Task: estimate the DFT-HSE06 result for Tc on Hf's site in monoclinic HfO2 (P21/c) (charge -1, spin 1, about C1 symmetry, nucleus: Tc with 6 O at 2.00 to 2.23 Å, part of the defect and with the most spin) (remark: transition-metal guests' couplings missed their lab check; the orbital term is left out, and may be large).
Answer: ⁹⁹Tc principal hyperfine coupling constant of smallest magnitude -199 MHz, middle-magnitude principal component of the technetium-99 hyperfine interaction -385 MHz, largest-magnitude principal component of the technetium-99 hyperfine interaction -474 MHz and core-polarisation contribution to the ⁹⁹Tc Fermi contact term -78.3 MHz